DFT results

| Formula | System | Theory | Remark | Result |
|---|---|---|---|---|
| Pt at the Σ5 (210)[001] symmetric tilt grain boundary in fcc Ir | one solute atom per 0.83 nm² | GGA-PBEsol | the same calculation in r2SCAN missed its lab check | segregation energy from a substitutional site in bulk Ir (negative if bound) (most stable site) -0.47 eV |
| interfacial Mo in the Ir(111)/Al2O3(0001) coincidence interface (alpha polymorph of Al2O3, Al-terminated) | Γ = 1/0.77 atoms/nm², 3:1 interface supercell, twisted by 30°, Al2O3 lattice strained -1.1% and -1.1% | GGA-PBEsol | not checked against measurements; an idealized interface, with no sites tried inside the Al2O3; the cell's two interfaces act on each other across the thin layer | segregation energy from a substitutional site in bulk Ir (negative if bound) (most stable site) -0.35 eV |
| Cu segregant at the N-terminated Ir(111)/WC-type TaN(0001) coincidence interface | Γ = 1/1.02 atoms/nm², 16:13 interface supercell, twisted by 13.9°, TaN lattice strained 2.7% and 2.7% | r²SCAN | not checked against measurements; an idealized interface, with no sites tried inside the TaN | segregation energy from a substitutional site in bulk Ir (negative if bound) (most stable site) -0.88 eV |
| Mo at the Ir(111)/3C-SiC(111) coincidence interface with Si-terminated SiC | most open Ir site, solute density 1/0.77 nm⁻², coincidence cell 4:3, twist 30°, ε(SiC) = 1.9%, 1.9% | r²SCAN | not checked against measurements; an idealized interface, with no sites tried inside the SiC | segregation energy from a substitutional site in bulk Ir (negative if bound) 0.09 eV |
| Ta at the coincidence interface of Ir(111) with bcc Ta(110) | one solute atom per 0.77 nm², matched at 6:5 surface cells, rotated by 19.5°, Ta strained by 0.8% and -1.3% | RPBE | not checked against measurements; an idealized interface, with no sites tried inside the Ta | segregation energy from a substitutional site in bulk Ir (negative if bound) (most stable site) 0.08 eV |
| Mo at the Ir(111)/TiN(111) coincidence interface with N-terminated TiN | lowest-energy interstitial site, 1 solute per 1.02 nm², 16:13 surface-cell coincidence, twist 13.9°, TiN strain 0.8% and 0.8% | r²SCAN | not checked against measurements; an idealized interface, with no sites tried inside the TiN | segregation energy from a substitutional site in bulk Ir (negative if bound) -0.64 eV |
| interfacial Mg in coherently matched Ir(111)/Ru(0001) | interfacial solute density of one atom per 0.77 nm², 1:1 surface cells in coincidence at 0°, ruthenium layer strained by 0.5% and 0.5% | GGA-PBEsol | not checked against measurements; an idealized interface, with no sites tried inside the Ru | segregation energy from a substitutional site in bulk Ir (negative if bound) (most stable site) 0.02 eV |
| Cu at the Ir(111)/Ti(0001) coincidence interface | interfacial solute density of one atom per 1.02 nm², 16:13 surface cells in coincidence at 13.9°, titanium layer strained by 2.7% and 2.7% | r²SCAN | not checked against measurements; an idealized interface, with no sites tried inside the Ti; the interface's composition is only metastable; a lower structure may exist | segregation energy from a substitutional site in bulk Ir (negative if bound) (most stable site) -0.34 eV |